Si6GeCSn4 (C2) was studied in r²SCAN (remark: doubtful: it includes the strain energy of another functional's geometry), where its alloy formation enthalpy from the Imm2 parent compounds Si₃GeSn₂ and Si₃CSn₂ equals -25.20 meV per atom.